DFT results

Cd3PbSeTe3 (space group Pmm2, No. 25) | PET-MAD-S 1.6 (machine-learned potential) | V/N 36.3 A^3/atom